Rb2LiScCl6 (Fm-3m): theory against experiment

### Lattice constant a
| source | value | notes |
|---|---|---|
| HSE06 | 10.16 Å | calculated |
| experiment | 10.107 Å | elpasolite (cubic K2NaAlF6 type), powder X-ray diffraction |